Calculated properties

Within r2SCAN+U, Sr5Mn5O13 [P4/m] (at 600 K) is found to have a lattice thermal conductivity within one 100 nm grain (a) of 1.8 W/(m K), a lattice thermal conductivity within one 100 nm grain (b) of 1.8 W/(m K) and a lattice thermal conductivity within one 100 nm grain (c) of 2.7 W/(m K). Within HSE06 + spin-orbit coupling, valence-band holes in ZnGaAlTe₂Se₂ [P1] is found to have a highest power factor over relaxation time (300 K) of 7.0 ×10¹⁰ W/(m K² s), a highest power factor over relaxation time (600 K) of 23 ×10¹⁰ W/(m K² s) and a highest power factor over relaxation time (900 K) of 39 ×10¹⁰ W/(m K² s). Rb₂Hf₃OF₁₂ [R3̄m] (300 K) was studied in r²SCAN, where its cubic forces at classical thermal displacements percent of harmonic equals 15, its four phonon percent of heat carrying phonons scattering equals 12 and its tunnelling percent of conductivity equals 29. P [P-3m1] was studied in HSE06 + spin-orbit coupling, where its undoped Seebeck coefficient with scattering by density of states (600 K) equals -338 μV/K and its undoped Seebeck coefficient with scattering by density of states (900 K) equals -164 μV/K. Within r²SCAN, β-Y₂Si₂O₇ [C2/m] is found to have a rms displacement at 298 K (O, a) of 0.083 Å, a rms displacement at 298 K (O, b) of 0.098 Å and a rms displacement at 298 K (O, c) of 0.089 Å. Within r2SCAN + spin-orbit coupling, n-type carriers in SnB₂S₄ [Cccm] is found to have a Seebeck coefficient at 300 K (doping 1e+18 per cm³) of -562 μV/K, a Seebeck coefficient at 300 K (doping 1e+19 per cm³) of -366 μV/K, a Seebeck coefficient at 300 K (doping 1e+20 per cm³) of -191 μV/K and a Seebeck coefficient at 300 K (doping 1e+21 per cm³) of -77 μV/K. Within HSE06 + spin-orbit coupling, n-type carriers in In₂(CN₂)₃ [R3̄c] is found to have a highest power factor over relaxation time (300 K) of 4.6 ×10¹⁰ W/(m K² s), a highest power factor over relaxation time (600 K) of 13 ×10¹⁰ W/(m K² s) and a highest power factor over relaxation time (900 K) of 23 ×10¹⁰ W/(m K² s). Within r²SCAN, BaSn₂O₃ [C2/c] is found to have a highest phonon frequency of 672 cm-1 and a highest longitudinal phonon frequency at gamma of 672 cm-1.